First-principles data

Task: estimate the r²SCAN+U result for Sr2ScUO6 (P21/c).
Answer: mean Bader basin volume (Sr) 16.6 Å³, mean Bader basin volume (Sc) 8.4 Å³, mean Bader basin volume (U) 14.9 Å³ and mean Bader basin volume (O) 14.5 Å³

Q: What does DFT (r2SCAN) give for YMn2Al5 (I4/mmm)?
A: The mean Bader basin volume (Y) is 15.4 Å³, the mean Bader basin volume (Mn) is 16.9 Å³ and the mean Bader basin volume (Al) is 16.7 Å³.

Q: What does DFT (r2SCAN) give for YAgHgCd (F-43m)?
A: The mean Bader basin volume (Y) is 15.8 Å³, the mean Bader basin volume (Ag) is 23.3 Å³, the mean Bader basin volume (Hg) is 26.7 Å³ and the mean Bader basin volume (Cd) is 20.9 Å³.

Q: What does r²SCAN+U give for AlCoCuO4 (P41)?
A: The mean Bader basin volume (Cu) is 10.5 Å³, the mean Bader basin volume (Co) is 7.3 Å³, the mean Bader basin volume (Al) is 3.2 Å³ and the mean Bader basin volume (O) is 11.2 Å³.

Q: What does DFT (r2SCAN) give for AsRhZr (Pnma)?
A: The mean Bader basin volume (Zr) is 13.7 Å³, the mean Bader basin volume (Rh) is 17.6 Å³ and the mean Bader basin volume (As) is 18.2 Å³.

Q: What does DFT (r2SCAN) give for AuNb5Pt4 (P4/mmm)?
A: The mean Bader basin volume (Nb) is 13.5 Å³, the mean Bader basin volume (Pt) is 19.1 Å³ and the mean Bader basin volume (Au) is 19.8 Å³.

Q: What does DFT (r2SCAN) give for MnSb2Sc (P4/nmm)?
A: The mean Bader basin volume (Sc) is 12.7 Å³, the mean Bader basin volume (Mn) is 15.7 Å³ and the mean Bader basin volume (Sb) is 30.5 Å³.

Q: What does r²SCAN+rVV10 give for AgLaSe2 (Cc)?
A: The mean Bader basin volume (Ag) is 23.6 Å³, the mean Bader basin volume (La) is 21.5 Å³ and the mean Bader basin volume (Se) is 32.8 Å³.

Q: What does DFT (r2SCAN) give for Al3Ca (Pmmn)?
A: The mean Bader basin volume (Ca) is 15.1 Å³ and the mean Bader basin volume (Al) is 23.4 Å³.

Task: estimate the DFT (r2SCAN) result for In4LiZr3 (P4/mmm).
Answer: mean Bader basin volume (Li) 3.5 Å³, mean Bader basin volume (Zr) 18.6 Å³ and mean Bader basin volume (In) 27.1 Å³

Q: What does DFT (r2SCAN) give for AsLaPdRhSn (P4/nmm)?
A: The mean Bader basin volume (La) is 22.2 Å³, the mean Bader basin volume (Rh) is 19.2 Å³, the mean Bader basin volume (Pd) is 22.0 Å³, the mean Bader basin volume (Sn) is 22.4 Å³ and the mean Bader basin volume (As) is 18.4 Å³.

Task: estimate the DFT (r2SCAN) result for Au4GeSr2Zn3 (P-4m2).
Answer: mean Bader basin volume (Sr) 19.0 Å³, mean Bader basin volume (Au) 27.1 Å³, mean Bader basin volume (Zn) 15.5 Å³ and mean Bader basin volume (Ge) 19.7 Å³

Task: estimate the r²SCAN+rVV10 result for MnPS3 (manganese thiophosphate) (P-31m).
Answer: mean Bader basin volume (Mn) 11.6 Å³, mean Bader basin volume (P) 10.8 Å³ and mean Bader basin volume (S) 26.6 Å³

Q: What does DFT (r2SCAN) give for AsO4V (Pnna)?
A: The mean Bader basin volume (V) is 6.5 Å³, the mean Bader basin volume (As) is 14.8 Å³ and the mean Bader basin volume (O) is 12.6 Å³.

Q: What does DFT (r2SCAN) give for GePtZn (F-43m)?
A: The mean Bader basin volume (Pt) is 22.5 Å³, the mean Bader basin volume (Zn) is 12.8 Å³ and the mean Bader basin volume (Ge) is 16.6 Å³.

Task: estimate the r²SCAN+rVV10 result for Br9Cd2Rb3Sr (P-3m1).
Answer: mean Bader basin volume (Rb) 33.0 Å³, mean Bader basin volume (Sr) 18.3 Å³, mean Bader basin volume (Cd) 16.3 Å³ and mean Bader basin volume (Br) 41.6 Å³

Task: estimate the r²SCAN+rVV10 result for Al(NO3)(SeO4)·7H2O (P-1).
Answer: mean Bader basin volume (N) 5.4 Å³, mean Bader basin volume (H) 1.6 Å³, mean Bader basin volume (Al) 3.1 Å³, mean Bader basin volume (Se) 8.7 Å³ and mean Bader basin volume (O) 16.7 Å³

Q: What does DFT (r2SCAN) give for FeLa3Sn (Pm-3m)?
A: The mean Bader basin volume (La) is 25.6 Å³, the mean Bader basin volume (Fe) is 18.0 Å³ and the mean Bader basin volume (Sn) is 48.3 Å³.

Q: What does r²SCAN+U give for Li3Co2GaO6 (P-3m1)?
A: The mean Bader basin volume (Li) is 2.9 Å³, the mean Bader basin volume (Co) is 7.2 Å³, the mean Bader basin volume (Ga) is 6.6 Å³ and the mean Bader basin volume (O) is 11.5 Å³.

Task: estimate the r²SCAN+U+rVV10 result for Sr2VCl6 (P21/c).
Answer: mean Bader basin volume (Sr) 18.2 Å³, mean Bader basin volume (V) 11.1 Å³ and mean Bader basin volume (Cl) 29.1 Å³

Q: What does DFT (r2SCAN) give for CuMgNi2 (I4/mmm)?
A: The mean Bader basin volume (Mg) is 4.9 Å³, the mean Bader basin volume (Ni) is 14.7 Å³ and the mean Bader basin volume (Cu) is 13.8 Å³.

Q: What does DFT (r2SCAN) give for InPd4Ta (C2/m)?
A: The mean Bader basin volume (Ta) is 13.5 Å³, the mean Bader basin volume (Pd) is 16.9 Å³ and the mean Bader basin volume (In) is 15.2 Å³.

Task: estimate the DFT (r2SCAN) result for TlPO4 (thallic phosphate) (Cmcm).
Answer: mean Bader basin volume (Tl) 15.2 Å³, mean Bader basin volume (P) 2.9 Å³ and mean Bader basin volume (O) 15.1 Å³

Q: What does DFT (r2SCAN) give for Nb2ZnIn (P4/mmm)?
A: The mean Bader basin volume (Nb) is 17.2 Å³, the mean Bader basin volume (Zn) is 16.2 Å³ and the mean Bader basin volume (In) is 20.2 Å³.

Task: estimate the DFT (r2SCAN) result for Ge4La3Ni7 (C2/m).
Answer: mean Bader basin volume (La) 20.2 Å³, mean Bader basin volume (Ni) 14.4 Å³ and mean Bader basin volume (Ge) 18.4 Å³

Q: What does DFT (r2SCAN) give for Ge (germanium) (P42/mnm)?
A: The mean Bader basin volume (Ge) is 24.9 Å³.

Q: What does DFT (r2SCAN) give for Pd5Se8Te (Cm)?
A: The mean Bader basin volume (Pd) is 16.0 Å³, the mean Bader basin volume (Te) is 36.1 Å³ and the mean Bader basin volume (Se) is 23.9 Å³.

Task: estimate the DFT (r2SCAN) result for Ca2Mg5Pt3 (Cmc21).
Answer: mean Bader basin volume (Ca) 14.3 Å³, mean Bader basin volume (Mg) 8.8 Å³ and mean Bader basin volume (Pt) 45.7 Å³

Q: What does DFT (r2SCAN) give for Ti2FeRh5 (Pbam)?
A: The mean Bader basin volume (Ti) is 8.9 Å³, the mean Bader basin volume (Fe) is 10.6 Å³ and the mean Bader basin volume (Rh) is 16.6 Å³.

Q: What does r²SCAN+U give for O3-lithium chromite?
A: The mean Bader basin volume (Li) is 2.9 Å³, the mean Bader basin volume (Cr) is 7.5 Å³ and the mean Bader basin volume (O) is 12.3 Å³.

Task: estimate the DFT (r2SCAN) result for O8Ra3Tc2 (R-3m).
Answer: mean Bader basin volume (Ra) 26.8 Å³, mean Bader basin volume (Tc) 12.7 Å³ and mean Bader basin volume (O) 15.9 Å³

Task: estimate the DFT (r2SCAN) result for Cu5Rh3 (R-3m).
Answer: mean Bader basin volume (Rh) 14.9 Å³ and mean Bader basin volume (Cu) 11.1 Å³